| Compound | Space group | Theory | Electronic density of states at the Fermi level N(E_F) [per eV per atom] |
|---|---|---|---|
| PdRh3Sc4 | P4/mmm | DFT (r2SCAN) | 0.40 |